According to r2SCAN+rVV10, zirconium on the indium site in zinc-blende InP (space group F-43m) has a net atomic charge of Zr from Bader analysis, defect charge state +1 of 1.89 e.

According to r2SCAN, antimony on the gallium site in beta-Ga2O3 (charge +2, on the Ga site with 6 O at 1.94 to 2.07 Å) (remark: such values missed their lab check, which had only other elements) has an initial-state chemical shift of the Ga 2p binding energy with respect to the defect-free host, averaged over 2 atoms located 3.1 Å from the center of the defect of 0.94 eV, an initial-state chemical shift of the Ga 2p binding energy with respect to the defect-free host, averaged over 2 atoms located 3.2 Å from the center of the defect of 0.91 eV, a gallium 2p initial-state core-level shift (CLS) in binding energy with respect to the pristine crystal, for the one atom with the lower value among 2 inequivalent types 3.4 Å from the center of the defect of 0.73 eV and an average initial-state Ga 2p core-level shift (CLS, binding-energy scale) from pristine bulk for 3 atoms in the shell 3.4 Å from the defect center, higher in value of the shell's 2 environments of 0.84 eV.

According to r2SCAN, a substrate-free layer, 1.24 nm thick, parallel to the (111) plane of NiSi2 (space group Fm-3m) (12 atomic layers, both faces Si-terminated and cut 0.78 Å above the next Ni layer, with 8 H atoms/nm² adsorbed in an ordered layer on the top face) has a relaxed d_1,2 (top layer = 1) of 0.859 Å, a relaxed d_2,3 (top layer = 1) of 0.512 Å and a relaxed d_3,4 (top layer = 1) of 1.707 Å.

At the ωB97M-V/C-PCM//B3LYP-D4 with no outer waters level, the aqueous speciation reaction [CrO2(OH)2] + H4SiO4 = [CrO2(H3SiO4)(OH)] + H2O (ligand, in any protonation state: silicate) (remark: not checked against measurements, and ωB97M-V/SMD's mean absolute error on binding constants is 8.1 log units) shows a log10 equilibrium constant (25 °C) of -0.8.

According to PBEsol ΔSCF on HSE06 geometries, an O atom (bonded to 2 Si at 1.62 Å with an angle of 166°; 2.3 Å from the defect's centre; 1.8 Å into the amorphous SiO2 from the interface at the C face (000-1) of 4H-SiC) at interstitial H (charge 0; spin moment 1 μB; 0.3 Å into the amorphous SiO2 from the interface at the C face (000-1) of 4H-SiC) in a stack of 4H-SiC slab with SiO2-covered polar surfaces (remark: atoms' shifts narrowly missed their lab check; one small model of the interface; the mean of any spin-split line) has an O 1s BE shift vs. the same atom without the defect of 0.04 eV.

According to optB88-vdW//r2SCAN+rVV10, the reaction Ru(tmm)(CO)3 → C7H5O3Ru* + H* (by C-H scission, with the H going to the surface's N; Ru(tmm)(CO)3 = tricarbonyl(trimethylenemethane)ruthenium) on bare TiN(100) (1.16 nm² cell) (remark: r2SCAN+rVV10 missed its lab check on barriers) has a surface reaction barrier starting from the adsorbed state of 1.75 eV and a transition-state energy referenced to the reactants at infinite separation of 0.49 eV.

According to r2SCAN + T-matrix and Boltzmann transport, silicon on the phosphorus site in zinc-blende GaP (space group F-43m) (charge -1, no free-carrier scattering, 1e20 defects/cm³) (remark: this method missed its lab check on dopants that give free carriers; the defect's scattering is probably a little low) has a lattice thermal conductivity at 300 K with a boundary scattering length of 20 nm of 7.59 W/m-K, a lattice thermal conductivity at 300 K with a boundary scattering length of 100 nm of 20.0 W/m-K and a lattice thermal conductivity at 300 K with a boundary scattering length of 1000 nm of 50.7 W/m-K.

At the PBE0-D3(BJ) level, the gas-phase reaction TiEt3 → TiEt2 + Et shows a reactant Ti-C distance to the leaving group of 2.090 Å, a total Mayer-Wiberg bond order to the leaving ligand of 0.84, a relaxed force constant of the cleaved bond, before cleavage of 169 N/m, a Q_Bader(L), L = leaving ligand, reactant geometry of -0.54 e and an electronic dissociation energy to unrelaxed fragments of 283 kJ/mol.

According to r2SCAN+rVV10//rev-vdW-DF2, SiH3Cl(ads) → SiH3(ads) + Cl(ads) on Ni-terminated δ-Ni2Si(100) (axes b < a < c) (remark: not checked against measurements) has a ΔE_r (each adsorbed species calculated separately) of -0.70 eV.

According to PBE0-D3(BJ)//ωB97X-D3(BJ), gaseous ZrMeF (name: fluoro(methyl)zirconium) (remark: the singlet is spin-contaminated, so the true gap may differ much; a ground state's spin is unsure) has a singlet–triplet electronic energy gap (E_S − E_T) of 0.12 eV.

According to LAK on r2SCAN geometries, an O atom (bonded to 1 In and 3 Ga; to 1 In and 2 Ga without the defect; 3.59 Å from the defect) at an O vacancy holding one H (charge -1; as H on metal; the missing O was bonded to 2 In and 2 Ga; nearest metals Ga at 1.9 Å, Ga at 2.4 Å, In at 2.5 Å, In at 2.6 Å and In at 2.7 Å) in amorphous In-Ga-O with In:Ga = 1:2 (remark: such values missed their lab check; a learned potential made the glass; metals trap two of the electrons, and in HSE06 such forms are almost never as stable as charge +1) has a C_Q (e²qQ/h) of ¹⁷O of -2.16 MHz.

At the transition-state theory on optB88-vdW//r2SCAN+rVV10 level, the reaction Ru(tmm)(CO)3 → Ru(tmm)(CO)2* + CO (Ru(tmm)(CO)3 = tricarbonyl(trimethylenemethane)ruthenium) at a full inhibitor layer of trimethoxy(propyl)silane (bound by Si(nPr)(OMe)3 + H* → SiC5H13O2* + CH4O; 1.6 per nm²), less one molecule per cell, on amorphous Ta2O5 with 4.7 OH/nm² (1.27 nm² cell, gas at 10 Pa) (remark: not checked against measurements; an unconfirmed saddle; one patch of a glass that a learned potential made; the slab has a lower form; with estimated vibrations) shows a log10 of the net rate per site in s⁻¹ at 150 °C, ignoring competing reactions of -10.0, a log10 of the net rate per site in s⁻¹ at 250 °C, ignoring competing reactions of -8.2 and a log10 of the net rate per site in s⁻¹ at 350 °C, ignoring competing reactions of -7.0.

At the r2SCAN+SOC level, Ge2PbSr2 (space group Cmmm) (r2SCAN structure, axes a < c < b) shows a Sharvin conductance per unit area through the (111) plane of 0.314 ×10¹⁵ S/m².

At the transition-state theory on HSE06-D3(BJ)//r2SCAN+rVV10 level, the reaction MoOCl3* + H2 → MoHCl3(OH)* on methylated amorphous SiO2 model of SiOCH (2.8 × 10¹⁴ Si-CH3/cm², 1.4 × 10¹⁴ OH/cm²) following chemisorption by O-H* + MoOCl4 → O-MoOCl3* + HCl (1.45 nm² cell, gas at 10 Pa) (remark: not checked against measurements; one patch of a glass that a learned potential made; the reference surface relaxed to a lower form; the slab may have a lower form; with estimated vibrations) shows a decadic logarithm of the rate coefficient in s⁻¹ for reaction out of the adsorbed state at 250 °C of -10.5.

At the rev-vdW-DF2 level, subsurface interstitial N under the stepped Ir(211) surface (1.4 N atoms/nm², most stable site up to 2.15 Å deep) (remark: this method missed its lab check on pure metals) shows a solution energy of nitrogen with respect to gaseous NH3 less 3/2 H2 (exothermic negative) of 2.46 eV and an energy difference ΔE with respect to N at the surface adsorption site of 2.25 eV.

According to ωB97M-V/SMD//B3LYP-D4, the transition state in the aqueous oxidation of the Ge-H bond of GeH(GeH3)2-H (a cluster model of germanium) by H2SO5 (3 further explicit waters, etchant at 1 mol/L, its parts already together, one-step oxidation; at this point: Ge-O forms, H-O forms, Ge-H breaks and O-O breaks) (remark: probably too high, as this functional overestimates saddles with a long O-O bond) has a Ge-H Wiberg bond order (bond to the leaving group) of 0.71, an IAO partial charge of the central Ge of 0.19 e, an IAO atomic charge on the departing H atom of 0.00 e and a Ge-O WBO (bond being formed) of 0.10.